When zincblende AlSb is calculated with PBE+D3, the isotropic aggregate V_P is 4.803 km/s, the aggregate shear-wave velocity V_S is 2.733 km/s and the Θ_D (elastic) is 291.5 K. In the lab, it shows a longitudinal speed of sound of 4.91 km/s, a transverse speed of sound of 2.84 km/s and a Debye temperature of 292 K. When In2Ga2N3As (Cm) is calculated with PET-OMAD-S (machine-learned potential), the isotropic aggregate V_P is 4.943 km/s, the aggregate shear-wave velocity V_S is 2.483 km/s and the Θ_D (elastic) is 329.9 K. When Nb2WVO8 (Cmm2) is calculated with DFT (PBEsol) (remark: not the ground state), the isotropic aggregate V_P is 7.641 km/s, the aggregate shear-wave velocity V_S is 3.990 km/s and the Θ_D (elastic) is 596.6 K. We ran DFT (PBE) on Ge3As4 (P-43m) and found that its isotropic aggregate V_P is 4.101 km/s, its aggregate shear-wave velocity V_S is 2.357 km/s and its Θ_D (elastic) is 269.9 K. We ran DFT (PBEsol) on zincblende InP and found that its isotropic aggregate V_P is 4.772 km/s, its aggregate shear-wave velocity V_S is 2.588 km/s and its Θ_D (elastic) is 292.5 K. In experiments on it, the longitudinal speed of sound is 5.13 km/s (zincblende, 300 K), the transverse speed of sound is 3.1 km/s (zincblende, 300 K) and the Debye temperature is 420 K (cubic, 300 K). We ran MACE-MPA-0 (machine-learned potential) on AlBSbAs (Pm) and found that its isotropic aggregate V_P is 4.930 km/s, its aggregate shear-wave velocity V_S is 2.482 km/s and its Θ_D (elastic) is 300.7 K. We ran DFT (PBEsol) on Cs3La2LuS6 (C2/m) and found that its isotropic aggregate V_P is 3.897 km/s, its aggregate shear-wave velocity V_S is 2.199 km/s and its Θ_D (elastic) is 234.7 K. We ran GFN1-xTB (tight binding) on ordered Sn0.25Ge0.125Si0.625 (Amm2) and found that its isotropic aggregate V_P is 5.591 km/s, its aggregate shear-wave velocity V_S is 2.829 km/s and its Θ_D (elastic) is 325.1 K.